Calculated properties

crystal, symmetry, theory, result, experiment
Zn18NiS18, P3m1, HSE, volumetric mass density 4.15 g/cm3; formation energy ΔEcp relative to the most competing phases 50 meV/atom, -
rhombohedral SrCu9Al4, R3c, r²SCAN, volumetric mass density 6.29 g/cm3; formation energy ΔEcp relative to the most competing phases 33 meV/atom; atomisation energy per atom 3.88 eV/atom; DOS at the Fermi level 0.41 per eV per atom, -
MgCdBe2S4, P21, r²SCAN, volumetric mass density 3.15 g/cm3; formation energy ΔEcp relative to the most competing phases 43 meV/atom; atomisation energy per atom 3.96 eV/atom, -
orthorhombic LuOs2SiC, Cmcm, r²SCAN, volumetric mass density 13.35 g/cm3; formation energy ΔEcp relative to the most competing phases -8 meV/atom; atomisation energy per atom 7.11 eV/atom; DOS at the Fermi level 0.39 per eV per atom, -
cubic Rb3TaO4, P213, r²SCAN, volumetric mass density 4.75 g/cm3; formation energy ΔEcp relative to the most competing phases 16 meV/atom; atomisation energy per atom 5.10 eV/atom, -
cubic AgBiS2, Fd-3m, r2SCAN+rVV10, volumetric mass density 7.20 g/cm3; formation energy ΔEcp relative to the most competing phases 5 meV/atom; atomisation energy per atom 3.29 eV/atom, "AgBiS2 (matildite, P-3m1): density = 6.9 g/cm³ (measured density)"
orthorhombic VMoO5, Pnma, r²SCAN, volumetric mass density 4.07 g/cm3; formation energy ΔEcp relative to the most competing phases 48 meV/atom; atomisation energy per atom 5.78 eV/atom, -
trigonal TaIr3Au2, P-3m1, r²SCAN, volumetric mass density 20.32 g/cm3; atomisation energy per atom 6.40 eV/atom; DOS at the Fermi level 0.262 per eV per atom, -